{"formula": "gas-phase ligand exchange PtH(MeCp)(CH3)2 + AlH3 → PtH2(MeCp)(CH3) + AlH2(CH3)", "xc": "r²SCAN-D4//ωB97X-D3(BJ)", "remark": "not checked against measurements", "H(products) − H(reactants) at 298 K [kJ mol⁻¹]": -66.8}
{"formula": "amorphous In₂O₃ (a-In₂O₃)", "case": "O atom (bonded to 4 In at 2.10 to 2.20 Å), defect-free, quenched sample 6", "xc": "HSE06 on r²SCAN geometries", "remark": "such values missed their lab check; a learned potential made the glass", "¹⁷O C_Q [MHz]": -1.51}
{"formula": "gaseous Ga(OAc)3", "case": "name: tris(acetato)gallium", "xc": "binary-encounter-Bethe (BEB) theory on G0W0 levels//ωB97X-D3(BJ)", "remark": "not checked against measurements", "electron impact energy at maximum σ_ion [eV]": 90}
{"formula": "Cl atom transfer from adsorbed SiCl₂OH to the Si-terminated Mo₅Si₃(110) surface, leaving SiClOH*", "xc": "optB88-vdW//rev-vdW-DF2", "remark": "the same calculation in rev-vdW-DF2 missed its lab check", "barrier height from the adsorbed reactant to the transition state [eV]": 0.53}
{"formula": "hydroxyl-covered m-HfO₂(1̄11) with terminal OH at 2.3/nm², bridging OH at 2.3/nm² and H₂O at 2.3/nm²", "case": "C atom (in C8H25N4Sn; bonded to 3 H and N; C-N 1.47 Å; one of 2 alike) of reacted Sn(NMe2)4 (turned into C8H25N4Sn (with H from the slab, on Hf and O)), coverage 0.76 per nm²", "xc": "PBEsol ΔSCF on r²SCAN+rVV10 geometries", "remark": "not checked against measurements; other products may be lower", "ΔE_B(C 1s) vs. gas-phase Sn[N(CH3)2]4 (C bonded to 3 H and N) [eV]": -0.22}
{"formula": "Al3 Ni2", "sg": "P3̄m1", "case": "Br bound to the Ni vacancy, Br next to 7 Al", "xc": "r²SCAN", "Br vibrational energy ħω (lowest of three modes, frozen host lattice) [meV]": 14, "Br LVM energy (middle of 3 modes, fixed host) [meV]": 14, "energy of the highest of the three local vibrational modes of Br in a frozen host lattice [meV]": 29}
{"formula": "reactant complex of the gas-phase reaction Hf(MeCp)2(CH3)2 + SiF(OH)(OSiH3)2 → Hf(OSiF(OSiH3)2)(MeCp)2(CH3) + CH4", "case": "singlet; second reactant: a molecular model of a silanol beside a fluoride; surface modeled: silica", "xc": "ωB97X-D3(BJ)", "H-C bond distance (bond that forms during the reaction) [Å]": 2.11, "Mayer bond order (MBO) of the H–C bond created during the reaction": 0.11}
{"formula": "zinc-blende GaAs", "sg": "F-43m", "case": "Mg on Ga's site next to interstitial H, charge -1, spin 1/2, about Cs symmetry, nucleus: Ga with 4 As at 2.44 to 2.46 Å, 7.95 Å from the atom with the most spin", "xc": "HSE06", "remark": "this charge is never the stable one; not fully relaxed", "integrated spin magnetization in the atom's Voronoi volume [electrons]": 0.030, "net s-electron spin within the atom's projector augmented-wave sphere [electrons]": 0.011, "integrated p spin density inside the atomic PAW sphere [electrons]": 0.011, "d contribution to the site's PAW-sphere spin magnetisation [electrons]": 0.003}
{"formula": "CuAl2", "sg": "I4/mcm", "case": "Cl-O pair (Cl off-centre on a vacant Al site and interstitial O), θ phase structure, 96-site supercell", "xc": "RPBE on rescaled r²SCAN geometries", "remark": "not checked against measurements; the lone Cl has another site of nearly the same energy; may include binding to the vacancy beside Cl; only an order of magnitude, with no vibrational entropy", "log10 of the equilibrium association constant K = [XY]/([X][Y]) in dilute solution at 100 °C (pair and free-solute concentrations per host atom)": 4.8, "log10 of the equilibrium association constant K = [XY]/([X][Y]) in dilute solution at 400 °C (pair and free-solute concentrations per host atom)": 2.9}
{"formula": "one additional Br atom incorporated in an amorphous Ta₃₆Si₁₄N₅₀ matrix", "case": "mean over cells", "xc": "r²SCAN on a learned potential's geometries", "remark": "a learned potential made the glass; too high, as those sites weren't relaxed in DFT", "median relative site energy vs. the most stable site, other sites only [eV]": 4.40}
{"formula": "Hf1 O4 Si1", "sg": "I4₁/amd", "case": "strontium substituting for hafnium", "xc": "r²SCAN", "net atomic charge of Sr from Bader analysis, defect charge state 0 [e]": 1.61, "net atomic charge of Sr from Bader analysis, defect charge state -2 [e]": 1.61}
{"formula": "the first transition state in the aqueous oxidation of the Si-Ge bond of Si(OH)2-Ge on an edge of a ten-atom cage cut from silicon and capped with H, as on a (100) face, with Si elsewhere (a cluster model of SiGe) by H2O2", "case": "3 further explicit waters, etchant at 1 mol/L, multistep oxidation; at this point: Si-O forms and H transfer", "xc": "B3LYP-D4/C-PCM", "Si(central)–Ge(leaving) bond length [Å]": 2.488, "magnitude of the unstable-mode frequency [cm^-1]": 571, "Si-O distance (forming bond) [Å]": 2.006, "forming bond–leaving group bond angle [degrees]": 177}
{"formula": "3C-SiC", "sg": "F-43m", "case": "interstitial Si, 3C polytype, charge +3, Td symmetry, atom: the defect's Si, with 4 C and 6 Si as neighbours", "xc": "r²SCAN", "remark": "a nearby empty level may soften the modes too much", "on-site IFC along the stiffest principal axis (rest of the lattice fixed) [eV/Å²]": 31.4, "on-site force constant along the intermediate principal axis (all other atoms fixed) [eV/Å²]": 29.5, "minimum principal value of the onsite force-constant tensor Φ_ii (all other atoms clamped) [eV/Å²]": 25.5}
{"formula": "Langmuir-Hinshelwood step hfac* + NH₃* → Hhfac* + NH₂* on Ir(100)", "case": "Hhfac: hexafluoroacetylacetone (enol), hfac: hexafluoroacetylacetonate", "xc": "optB88-vdW//rev-vdW-DF2", "remark": "the same calculation in rev-vdW-DF2 missed its lab check; a lower minimum lies just before the saddle", "reaction barrier referenced to the separately adsorbed reactants [eV]": 0.90}
{"formula": "N4 Si3", "sg": "P31c", "case": "α-Si3N4-type structure, in shear on (0001) along [11-20], other stresses relaxed", "xc": "r²SCAN", "remark": "the indices depend on the axes' setting, which may be turned 180° about c from the usual one", "true shear stress τ at γ = 21% [GPa]": 28.8, "true shear stress τ at γ = 24.5% [GPa]": 33.7, "true shear stress τ at γ = 28% [GPa]": 38.7, "true shear stress τ at γ = 31.5% [GPa]": 43.4, "true shear stress τ at γ = 35% [GPa]": 46.6, "true shear stress τ at γ = 36.8% [GPa]": 46.2}
{"formula": "amorphous ternary oxide containing gallium and zinc in a mole ratio of 5 to 1", "case": "O atom (of a hydroxyl; neighbours Ga at 1.83 Å (which has 4 O), Ga at 2.06 Å (5 O); H at 0.973 Å; 0.97 Å from the defect) at interstitial H (charge +1; as a hydroxyl; nearest metals Ga at 2.4 Å, Zn at 2.6 Å, Ga at 2.6 Å, Zn at 3.1 Å and Ga at 3.1 Å), 1 eV broadening, energy scale calibrated to ZnO's measured peak", "xc": "r²SCAN with a full core hole", "remark": "not checked against measurements; a learned potential made the glass; includes a lasting rearrangement of the glass", "σ_peak (O K-edge absorption, 1st of 3 peaks) [Mb]": 1.68, "σ_abs at O K-edge peak 2 of 3 [Mb]": 0.70, "oxygen K-edge X-ray absorption cross section at peak 3 of 3 [Mb]": 0.78}
{"formula": "gas-phase reaction Nb(OH)Cl₄ + H₂O → Nb(OH)₂Cl₃ + HCl", "xc": "r²SCAN-D4//ωB97X-D3(BJ)", "remark": "the same calculation in ωB97M-V missed its lab check on activation energies; the saddle lies below the separated products", "H(TS) − H(separated reactants) at 298 K on the singlet (S = 0) surface [kJ mol⁻¹]": -6.6}
{"formula": "hydrolysis of the Si–N bond in the silicon nitride cluster model Si(OH)₃-NHSiH₃ by water in aqueous solution", "case": "4 further explicit waters, in pure water, associative path", "xc": "ωB97M-V/C-PCM//B3LYP-D4", "remark": "this method missed its lab check", "ΔG of the reactant complex vs. separated reactants (25 °C) [kJ mol⁻¹]": 14.5, "first transition-state free energy referenced to the reactants at infinite separation (silicon–oxygen bond formation, 25 °C) [kJ mol⁻¹]": 83.7, "ΔG for forming the first intermediate, an adduct, from the separate reactants at 25 °C [kJ mol⁻¹]": 82.5, "free energy of intermediate 2 (an adduct) with respect to the isolated reactants at 25 °C [kJ mol⁻¹]": 89.9, "ΔG(separated reactants → adduct IM3) at 25 °C [kJ mol⁻¹]": 32.4, "ΔG(TS4) vs. separated reactants (Si–N cleavage, 25 °C) [kJ mol⁻¹]": 32.1}
{"formula": "polar orthorhombic (Pca21) HfO2 with N on 3.12% of the anion sites and compensating vacancies on 1.56% of the O sites", "case": "clamped to the polar phase's (001) plane at -2% biaxial strain, in its own lowest orientation, Hf32O61N2 cell", "xc": "PBEsol", "remark": "not checked against measurements", "theoretical bandgap energy (counting any defect levels) [eV]": 3.47}
{"formula": "In1 P1", "case": "gallium at an interstitial site, in the lowest form on its migration path", "xc": "r²SCAN", "remark": "this method missed its lab check", "ΔV_rel (q = +3, E_F = E_V) [Å^3]": 26.0, "relaxation volume for q = +3, E_F at the CBM [Å^3]": 67.1}
{"formula": "amorphous ternary oxide containing gallium and zinc in a mole ratio of 1 to 2", "case": "O atom (bonded to 3 Zn; 2.81 Å from the defect) at an O vacancy with one H 3.9 Å away (charge -1; as H on metal; the missing O was bonded to 1 Ga and 3 Zn; the metals nearest to the vacant site are Zn at 1.5 Å, Zn at 1.6 Å, Zn at 1.8 Å, Zn at 2.0 Å and Zn at 3.3 Å)", "xc": "r²SCAN", "remark": "such values missed their lab check; a learned potential made the glass; metals trap two of the electrons, and in HSE06 such forms are almost never as stable as charge +1", "¹⁷O C_Q [MHz]": 4.29, "EFG tensor asymmetry": 0.62}
{"formula": "α-cristobalite SiO2(101) with 4.9 single silanols per nm²", "case": "band of the symmetric C-H stretch of CH3 bonded to C (one mode per cell) at the reacting site after the step Hf-O-H* + ZnEt2 → Hf-O-ZnEt* + C2H6 (earlier: HfCl4 binds at O-H and loses Cl as HCl, then H2O replaces the grafted group's Cl with OH, releasing HCl (three times)), 1.6 nm² cell", "xc": "rev-vdW-DF2", "remark": "the product may have lower forms", "average length of the stretching bonds [Å]": 1.105}
{"formula": "formation of RuH(SiCl₃)(tmm)(CO)₂ from Ru(tmm)(CO)₂ and SiHCl₃ via gas-phase oxidative addition", "case": "tmm: trimethylenemethane", "xc": "ωB97M-V//ωB97X-D3(BJ)", "remark": "this method missed its lab check on transition metals' reaction enthalpies; a species has a lower, rearranged form; the bond is only partly broken in the product", "H(products) − H(reactants) at 298 K [kJ mol⁻¹]": -132.4, "Gibbs free energy change for the reaction at 100 °C and 1 bar [kJ mol⁻¹]": -63.8, "Gibbs free energy change for the reaction at 200 °C and 1 bar [kJ mol⁻¹]": -44.7, "Gibbs free energy change for the reaction at 300 °C and 1 bar [kJ mol⁻¹]": -25.7, "Gibbs free energy change for the reaction at 400 °C and 1 bar [kJ mol⁻¹]": -6.8}
{"formula": "a-In–Ga–Zn–O with cation ratio In:Ga:Zn = 3:1:1", "case": "Ga atom (with a share of the trapped electrons; neighbours O at 1.84, 1.87 and 1.88 Å; nearest metal In at 2.60 Å; 2.95 Å from the defect) at an O vacancy holding one H (charge -1; as H on metal; the missing O was bonded to 3 In and 1 Zn; nearest metals In at 2.0 Å, Zn at 2.2 Å, In at 2.3 Å, In at 2.3 Å and Ga at 3.0 Å)", "xc": "HSE06 on r²SCAN geometries", "remark": "such values missed their lab check; a learned potential made the glass; it may ionize in a larger cell; metals trap two of the electrons, and in HSE06 such forms are almost never as stable as charge +1; includes a lasting rearrangement of the glass", "C_Q (e²qQ/h) of ⁷¹Ga [MHz]": -14.4, "EFG tensor asymmetry": 0.13}